r2SCAN+rVV10 run on clean 2×1-reconstructed Si(001) surface, band of the Ge-H stretch of GeH bonded to three Si (one mode per cell) at the reacting site after the step AsH3(g) → AsH2* + H* (at the two atoms of one dimer (bare Si and bare Ge)), 2.4 nm² cell (remark: the product may have lower forms) finished: ν̃_harm = 2081 cm-1, anharmonicity-corrected wavenumber (Morse model) = 2002 cm-1, harmonic freq. (deuterated, H → D) = 1482 cm-1
rev-vdW-DF2 run on AlN(101̄0) slab with a single H adsorbed on every top-layer N and a single NH₂ on every top-layer Al, band of the rock of CH2 bonded to C and N (mixed with the rock of CH3 bonded to C; the lower in wavenumber of 2 such; one mode per cell) at the reacting site after the step N-H* + Hf(NEtMe)4 → N-Hf(NEtMe)3* + HNEtMe, 0.9 nm² cell (remark: the product may have lower forms) finished: ν̃_harm = 787 cm-1
rev-vdW-DF2 run on hydroxylated monoclinic HfO2(-111), with 2.3 terminal OH, 2.3 bridging OH and 2.3 H2O per nm², band of the bend of OH bonded to two Hf (mixed with the wag of OH2 bonded to Hf; bend of OH bonded to Hf; the lower in wavenumber of 2 such; 5 modes per cell), 1.3 nm² cell (remark: such values missed their lab check in r2SCAN+rVV10) finished: intensity-weighted band center in the harmonic approximation = 761 cm-1
HSE06-D3(BJ) run on amorphous SiO2 with 4.1 OH per nm², band of the bend of OH bonded to Si (mixed with the motion of the slab's own bonds; antisymmetric Si-O stretch of OH bonded to Si; the 2nd highest in wavenumber of 4 such; 2 modes per cell), 1.5 nm² cell (remark: such values missed their lab check in r2SCAN+rVV10; one small patch, and a learned potential made the glass) finished: intensity-weighted band center in the harmonic approximation = 1055 cm-1
r2SCAN+rVV10 run on β-Si₃N₄(0001) with NH₂ and NH coverages of 6.0 and 6.0 nm⁻², band of the symmetric N-H stretch of weakly hydrogen-bonded NH2 bonded to Si (2 modes per cell) at the reacting site before the step N-H* + SiMe2(NMe2)2 → N-SiMe2(NMe2)* + HNMe2, 1.5 nm² cell (remark: such values missed their lab check in r2SCAN+rVV10) finished: intensity-weighted band center in the harmonic approximation = 3498 cm-1, harmonic freq. (deuterated, H → D) = 2529 cm-1
PBEsol at r2SCAN's lattice run on m-ZrO₂, C interstitial, charge +4, C1 symmetry, local vibrational mode: the 3rd highest of 4, mostly of atoms other than the defect's C (remark: its lab check passed, but had no case like this; the structure may be metastable in r2SCAN) finished: ν_harm = 1067 cm-1
DFT (PBEsol) run on hydroxylated α-Al₂O₃(0001) (15.3 bridging OH/nm²), band of the O-H stretch of hydrogen-bonded OH bonded to two Al (one mode per cell) at the reacting site after the step O-H* + MoOCl4 → O-MoOCl3* + HCl, 1.4 nm² cell (remark: such values missed their lab check in r2SCAN+rVV10; the product may have lower forms) finished: ν̃_harm = 3514 cm-1
ωB97X-D3(BJ) run on gaseous SbH2Br⁺, doublet, rearranged, cation of: bromodihydridoantimony finished: harmonic vibrational frequency of mode 1 of 6 (ascending order) = 171 cm-1, harmonic vibrational frequency of mode 2 of 6 (ascending order) = 190 cm-1, harmonic vibrational frequency of mode 3 of 6 (ascending order) = 475 cm-1, harmonic vibrational frequency of mode 4 of 6 (ascending order) = 664 cm-1, harmonic vibrational frequency of mode 5 of 6 (ascending order) = 2049 cm-1, harmonic vibrational frequency of mode 6 of 6 (ascending order) = 2616 cm-1
DFT (PBEsol) run on H-covered Ge(001)-2×1, band of the rock of GeH2 bonded to two Ge (one mode per cell) at the reacting site before the step H* + H* → H2(g) (with both atoms from the first of two neighbouring top atoms that aren't dimerised (GeH-H and GeH-H); each site atom also has an outer H), 2.6 nm² cell finished: ν̃_harm = 310 cm-1
HSE06 at r2SCAN's lattice run on hexagonal GaN, H interstitial next to Ga-site Sn, charge 0, Cs symmetry, local vibrational mode: the 3rd highest of 3 finished: harmonic mode frequency ω (72-site supercell, Brillouin zone sampled at one point) = 1190 cm-1
PBEsol at r2SCAN's lattice run on bixbyite In₂O₃, H interstitial next to In-site Al, charge +1, C1 symmetry, local vibrational mode: the 3rd highest of 4, a bend or wag of H across its bond to O finished: ν_harm = 837 cm-1